DFT results

r²SCAN+rVV10 run on amorphous HfO2 with 6.7 OH per nm², reaction [C6H6N]* + LaCp3 → C5H5* + [C6H6N]La(C5H5)2 (LaCp3 = tris(cyclopentadienyl)lanthanum) at a full inhibitor layer of aniline (bound by aniline + OH* → C6H6N* + H2O; 4.2 per nm²), 1.19 nm² cell (remark: not checked against measurements; one patch of a glass that a learned potential made) finished: reaction energy from the separated reactants to the adsorbed products = 0.43 eV, ΔEr for non-interacting reactants going to non-interacting products = 1.89 eV